{"compound": "isolated W adatom on Cu(111) with 0.25 ML of W substituted into the surface layer", "method": "RPBE", "remark": "not checked against measurements; the adatom is metastable, as it's lower once it enters or rearranges the surface; it may sink or react before it hops; the adatom is partly embedded, or the surface buckles under it; the added element's arrangement is assumed", "adatom migration barrier for hopping in the most favorable direction [eV]": 0.493, "surface exchange barrier [eV]": 0.808}
{"compound": "lone Pd ad-atom on Ta(100)", "method": "DFT (PBEsol)", "remark": "the same calculation in r2SCAN+rVV10 missed its lab check on barriers", "adatom migration barrier for hopping in the most favorable direction [eV]": 1.219}